Computed values

crystal  symmetry  case  measured  method  remark  result
Ca2Ni3CuSiGe  P3m1  -  -  hybrid DFT (HSE06)  -  formation energy -0.4 eV/atom
Co₂Mn₁₃  C2/m, No. 12  at a pressure of 7.5 GPa  -  DFT (PBEsol)  doubtful  lattice constant a 10.31 Å; lattice constant b 3.426 Å; lattice constant c 8.744 Å; density 9.125 g/cm³; mean distance to the nearest neighbour 2.392 Å; shortest distance from Co to its first shell of neighbours 2.399 Å
Zn₂WTi₅  I4/mmm, No. 139  -  -  r²SCAN+SOC  -  formation energy -0.1 eV/atom
V₂Ti₂C₃  R3m, No. 160  -  -  WC  -  density of states within about 0.2 eV of the Fermi level 0.489 states/eV per atom
4H-SiC  -  +3.6% shear deformation between [11̄00] and [0001]  unstrained SiC (4H, P63mc): electron mass 0.36 m_e (conductivity)  hybrid DFT (HSE06)  -  mean electron effective mass 0.34 m_e
HgCdSeTe  Pmm2, No. 25  -  -  DFT (r2SCAN)  without LO-TO splitting  highest zone-center phonon frequency 169 cm-1
Zn₃SSeTe  Imm2, No. 44  -  -  HSE06@PBE  -  calculated band gap 2.0 eV
MgNi2O4  I41/a  spins ferromagnetic  -  rSCAN  -  net magnetic moment 0.3 μB/atom